Calculated properties

orthorhombic IrGe (space group Pnma) by optB88-vdW => mean density of states in a window of roughly ±0.4 eV centred on E_F 0.527 states/eV per atom
omega-Ta by WC => mean density of states in a window of roughly ±0.4 eV centred on E_F 1.023 states/eV per atom
orthorhombic SrMg2Cu (space group Cmcm) by r2SCAN => mean density of states in a window of roughly ±0.4 eV centred on E_F 0.518 states/eV per atom
Pd3Pt3Cu4 (space group P2/c), 2 + 2 superlattice by r2SCAN+D3(BJ)-ATM => mean density of states in a window of roughly ±0.4 eV centred on E_F 0.777 states/eV per atom
rhombohedral ScInSe2 (space group R3m) by LDA => mean density of states in a window of roughly ±0.4 eV centred on E_F 0.149 states/eV per atom
1T-PdSe2 by r2SCAN+D3(BJ)+SOC => mean density of states in a window of roughly ±0.4 eV centred on E_F 0.374 states/eV per atom
monoclinic Na2NbCl2Br4 (space group C2/m) by r2SCAN => mean density of states in a window of roughly ±0.4 eV centred on E_F 0.783 states/eV per atom
rhombohedral MoS2 (space group R-3m) by LDA => mean density of states in a window of roughly ±0.4 eV centred on E_F 0.460 states/eV per atom
rhombohedral Sc4SbAsS2 (space group R-3m), 1:1 superlattice by rMS-RPBEl => mean density of states in a window of roughly ±0.4 eV centred on E_F 0.407 states/eV per atom
tetragonal Sc3TiPt2 (space group P4/mmm) by PBEsol => mean density of states in a window of roughly ±0.4 eV centred on E_F 0.967 states/eV per atom
monoclinic ordered CaPdAlSi0.5Ge0.5 (space group Pm), 1:1 superlattice by PBEsol => mean density of states in a window of roughly ±0.4 eV centred on E_F 0.441 states/eV per atom
monoclinic Ti4CrWAl2Ga2 (space group P2/m), 2:2 superlattice by PBEsol => mean density of states in a window of roughly ±0.4 eV centred on E_F 0.711 states/eV per atom, spin polarisation in the vicinity of the Fermi level -16.01 %, largest on-site spin moment 2.670 μ_B
orthorhombic ordered TaSi0.5Ge1.5 (space group Amm2) by HISS => mean density of states in a window of roughly ±0.4 eV centred on E_F 0.210 states/eV per atom
orthorhombic Zr3GaN (space group Cmcm) by r2SCAN => mean density of states in a window of roughly ±0.4 eV centred on E_F 0.542 states/eV per atom
orthorhombic ordered Mo0.5W0.5PtPd (space group Pmm2), 2:2 superlattice by r2SCAN => mean density of states in a window of roughly ±0.4 eV centred on E_F 0.560 states/eV per atom
cubic LaRuAl3 (space group Pm-3m) by r2SCAN => mean density of states in a window of roughly ±0.4 eV centred on E_F 0.273 states/eV per atom